Computed values

formula; case; method; remark; activation barrier (from the adsorbed state) [eV]; transition-state energy (relative to the separated reactants) [eV]; reverse barrier (from the adsorbed products) [eV]; overall barrier (largest rise from any state to a later one, desorption included) [eV]
low-cristobalite SiO₂(101) carrying 4.9 single (Q³) SiOH groups per 100 Å²; reaction O-H* + SiI4 → O-SiI3* + HI (first ligand exchange), 1.63 nm² cell; r2SCAN+rVV10; this method missed its lab check on barriers; 1.09; 0.46; 1.35; 1.09